When Pd on Al's site in NbAl3 (I4/mmm) (the lowest of the inequivalent sites, rich limits set by the pure elements or spontaneous vacancies, ignoring other compounds) is calculated with RPBE on r2SCAN geometries (remark: not checked against measurements), the defect formation energy of dissolved Pd, Nb-rich chemical potentials, bulk Pd reference is -0.80 eV and the defect formation energy of dissolved Pd, Al-rich chemical potentials, bulk Pd reference is -0.24 eV.
When a surface Si atom (bonded to 3 N, and to C of the adsorbate; 0.2 Å below the adsorbate-free surface's top heavy atom; one of 2 alike) beside reacted SiH3(NiPr2) (split into C6H14NSi (on N and Si), H (on Si) and 2 × H (on N)) on bare β-Si3N4(0001) (coverage 0.67 per nm²) is calculated with HSE06 ΔSCF on r2SCAN+rVV10 geometries (remark: its lab check passed, but had no case like this; the surface is metastable, as it has a lower form; other products may be lower), the E<sub>B</sub>(Si 2p3/2) (adsorbate-free surface E<sub>vac</sub> = 0, calibrated to one experimental line) is 106.97 eV and the ΔE<sub>B</sub>(Si 2p3/2) relative to the substrate line is 0.16 eV.
We ran r²SCAN on an O atom (bonded to 3 In and 1 Zn; 3.73 Å from the defect) at interstitial H (charge -1; as a hydroxyl; nearest metals In at 2.5 Å, Zn at 2.5 Å, In at 2.6 Å, In at 2.7 Å and In at 3.0 Å) in amorphous oxide of In and Zn in the atomic ratio 2:1 (remark: such values missed their lab check; a learned potential made the glass; it may ionize in a larger cell; metals trap two of the electrons, and in HSE06 such forms are almost never as stable as charge +1) and found that its NQCC C_Q for ¹⁷O is 2.37 MHz and its quadrupolar asymmetry is 0.38.
When the reaction CH3C(N)NC* → CH2C(N)NC* + H* on Al/Ru-terminated RuAl(110) is calculated with rev-vdW-DF2 (remark: not checked against measurements), the ΔE of reaction with adsorbates at infinite separation is 0.18 eV.
When an O atom (bonded to 1 H at 0.97 Å, 2 In at 2.14 to 2.20 Å and 1 Zn at 2.21 Å; bonded to the added H; 0.6 Å into the amorphous InGaZnO4 from the interface) at a Ga vacancy with added H (charge -2; 1.1 Å into the amorphous InGaZnO4 from the interface) in a stack of a-SiO<sub>2</sub> on a-InGaZnO<sub>4</sub> (model 2) is calculated with PBEsol ΔSCF on HSE06 geometries (remark: atoms' shifts narrowly missed their lab check; one small model of the interface; includes a wider rearrangement of the stack; atoms move off their sites), the O 1s chemical shift relative to the same atom in the absence of the defect is 0.82 eV, the initial-state component of the O 1s CLS vs. the same atom in the defect-free cell is 0.25 eV and the final-state (screening) contribution to the O 1s binding energy shift relative to the same atom in the defect-free structure is 0.57 eV.
We ran r2SCAN+rVV10 on Pt(MeCp)Me3 adsorbed on hydroxylated β-Ga2O3(010), with 5.8 terminal OH and 5.8 bridging OH per nm² (coverage 0.73 per nm², intact) and found that its surface deformation energy is 0.06 eV, its adsorbate distortion energy is 0.03 eV, its interaction energy (E<sub>int</sub>) of the distorted fragments, adsorbate and surface is -1.04 eV and its adsorption energy contribution from nonlocal vdW correlation is -0.59 eV.
We ran r²SCAN on antipolar orthorhombic (Pbca) Hf0.5Zr0.5O2 with Ba on 3.12% of the cation sites and compensating vacancies on 1.56% of the O sites (clamped to the polar phase's (001) plane at -1% biaxial strain, in its own lowest orientation, one quasi-random Zr16Hf15BaO63 cell) (remark: not checked against measurements) and found that its short lattice constant of the pseudocubic cell is 5.004 Å, its pseudocubic lattice parameter b<sub>pc</sub>, with a<sub>pc</sub> ≤ b<sub>pc</sub> ≤ c<sub>pc</sub> is 5.137 Å and its longest edge of the pseudocubic cell is 5.235 Å.
We ran HSE06 ΔSCF on r2SCAN+rVV10 geometries on a Zr atom (in C7H12NOZr; bonded to O, N and 5 C, and to 2 O of the surface) of the adsorbed product of the step O-Zr(C5H5)(NMe2)2* + H2O → O-Zr(C5H5)(NMe2)(OH)* + HNMe2 (earlier: ZrCp(NMe2)3 binds at O-H and loses NMe2 as HNMe2) on amorphous InGaZnO4 with 6.9 OH per nm² (coverage 0.86 per nm²) (remark: not checked against measurements; one small patch, and a learned potential made the glass; the surface is metastable, as it has a lower form; the product may have lower forms; less sure for a transition metal in a compound) and found that its Zr 3d5/2 BE shift relative to Zr with 3 N and 5 C neighbors in free ZrCp(NMe2)3 molecules is 0.58 eV.
When gaseous TaCl4(acac) (name: (acetylacetonato)tetrachlorotantalum) is calculated with G0W0@ωB97X-D3(BJ)//ωB97X-D3(BJ) (remark: not checked against measurements), the binding energy of occupied level 13 counted down from the HOMO, degenerate levels counted once is 13.8 eV, the binding energy of occupied level 14 counted down from the HOMO, degenerate levels counted once is 14.0 eV, the binding energy of occupied level 15 counted down from the HOMO, degenerate levels counted once is 14.5 eV, the binding energy of occupied level 16 counted down from the HOMO, degenerate levels counted once is 15.2 eV, the binding energy of occupied level 17 counted down from the HOMO, degenerate levels counted once is 15.3 eV and the binding energy of occupied level 18 counted down from the HOMO, degenerate levels counted once is 15.7 eV.
When a Ta atom (bonded to 1 O at 2.02 Å and 5 N at 2.14 to 2.34 Å; bonded to the added O; 4.3 Å into the electrode from the electrode's other outer plane) at interstitial O (3.3 Å into the electrode from the electrode's outer plane) in a stack of amorphous Al<sub>2</sub>O<sub>3</sub> layer between (001)-oriented TaN electrodes with an additional 4.8 oxygen atoms per square nanometre is calculated with LAK ΔSCF on r2SCAN geometries (remark: atoms' shifts narrowly missed their lab check; one small model of the interface; the stack has a lower, rebuilt form; includes a wider rearrangement of the stack), the Ta 4f chemical shift relative to the same atom in the absence of the defect is 0.09 eV.
We ran LAK on r2SCAN geometries on a Zn atom (bonded to 4 O; 2.84 Å from the defect) at an O vacancy (charge +2; the missing O was bonded to 2 In and 2 Zn; nearest metals In at 2.3 Å, In at 2.5 Å, Zn at 2.5 Å, Zn at 2.7 Å and Zn at 2.8 Å) in a-In–Ga–Zn–O with cation ratio In:Ga:Zn = 5:1:3 (remark: such values missed their lab check; a learned potential made the glass; includes a lasting rearrangement of the glass) and found that its ⁶⁷Zn NQCC (C_Q) is 18.3 MHz.
When the dissociation of adsorbed Al(CH<sub>3</sub>)<sub>3</sub>I into adsorbed Al(CH<sub>3</sub>)<sub>3</sub> and I on the C-covered, Al-terminated Al<sub>3</sub>Ta(110) surface (8.6 C nm⁻²) (1.4 nm² cell) is calculated with harmonic transition-state theory on optB88-vdW//rev-vdW-DF2 (remark: the same calculation in rev-vdW-DF2 missed its lab check on clean surfaces' barriers; the surface itself rearranges; the layer rearranges into a lower form than its reference; an adsorbate has partly split; the layer has a lower arrangement that the search missed; counts from the reactant's rearranged layer; may include a further rebuilding of the surface; the saddle is mainly another motion than the bond's breaking), the log10 of the forward rate coefficient in s⁻¹ at 200 °C is 10.4, the log10 of the forward rate coefficient in s⁻¹ at 300 °C is 10.7 and the log10 of the forward rate coefficient in s⁻¹ at 400 °C is 11.0.